Simulation summary

Task: estimate the optB88-vdW//rev-vdW-DF2 result for the reaction chd* → cyclo[CH2CHCHCHCHCH]* + H* on Ru(0001) precovered with 2.9 tmm per nm² (1.02 nm² cell, chd: 1,3-cyclohexadiene, tmm: trimethylenemethane) (remark: the same calculation in rev-vdW-DF2 missed its lab check on clean surfaces' barriers).
Answer: activation energy from the adsorbed reactant 1.41 eV and ETS − E(gas-phase reactant) 0.87 eV

Task: estimate the RPBE//rev-vdW-DF2 result for the surface reaction CH2OH_ads → HCHO_ads + H_ads on single-crystal Rh(100).
Answer: activation energy from the adsorbed reactant 0.66 eV